formula	space group	method	remark	anisotropy factor κ_lat(max)/κ_lat(min) at T = 300 K from the BTE with the HSE06 hybrid functional	smallest principal value of the HSE06 BTE lattice thermal conductivity tensor at 300 K [W m⁻¹ K⁻¹]	Tr(κ_ph)/3 at 300 K at the HSE06 level [W m⁻¹ K⁻¹]
FeCrO3	R32	Boltzmann equation in the hybrid HSE06	without scattering by spins	1.04	17.45	17.7